Calculated properties

formula, space group, system, theory, result
hexagonal Sc2PBi, "P6_3/mmc, hexagonal", pressure: 1.5 GPa, WC, mean density of states in a window of roughly ±0.2 eV centred on EF 0.529 states/eV per atom
orthorhombic NaSrZnAs, "Imm2, orthorhombic", -, GGA-PBEsol, maximum zone-centre vibrational frequency of the computational cell 170.3 1/cm